tetragonal ordered Hf₀.₇₅Ti₀.₂₅S₂ (P4̄m2) by DFT-PBE -> conduction-band effective mass 0.20 m0
CaB2PtO6 (R-3) by DFT-PBEsol (remark: doubtful) -> conduction-band effective mass 2.90 m0
cubic calcium titanate by mBJ -> conduction-band effective mass 0.74 m0
monoclinic ZrGeSi₂O₈ (C2), -4.5% biaxial strain in the (100) plane, other dimensions held by GLLB-SC -> conduction-band effective mass 0.72 m0